Calculated properties

| Compound | Symmetry | Functional | Result |
|---|---|---|---|
| FeAlSe$_{3}$ | Cmc2$_{1}$ | DFT-PBEsol | ρ$_{calc}$ 5.735 g cm⁻³; mean nearest-neighbour (NN) spacing 2.388 Å; unit-cell edge length a 3.683 Å; unit cell dimension b 16.47 Å; unit-cell edge length c 6.107 Å; mean distance between the aluminum site and the 7 closest atoms 2.723 Å |
| Hg3STe2 | P3m1 | DFT-PBEsol | ρ$_{calc}$ 7.806 g cm⁻³; mean nearest-neighbour (NN) spacing 2.686 Å; unit-cell edge length a 4.461 Å; unit-cell edge length c 21.95 Å; mean distance between the mercury site and the 4 closest atoms 2.740 Å |
| CoAl$_{6}$Ge$_{2}$ | P$\bar{6}$ | DFT-r2SCAN | ρ$_{calc}$ 4.149 g cm⁻³; mean nearest-neighbour (NN) spacing 2.447 Å |
| MnPd$_{3}$Ni$_{4}$ | I4/mmm | DFT-PBEsol | ρ$_{calc}$ 10.24 g cm⁻³; mean nearest-neighbour (NN) spacing 2.570 Å; unit-cell edge length a 3.696 Å; unit-cell edge length c 14.46 Å; mean distance between the manganese site and the 12 closest atoms 2.581 Å |